- MnInMoF₆ [P3̄1c, No. 163]: r2SCAN+U Curie temperature (Tc) 16 K, mean-field critical temperature 44 K, Weiss temperature 39 K, magnon bandwidth W 12 meV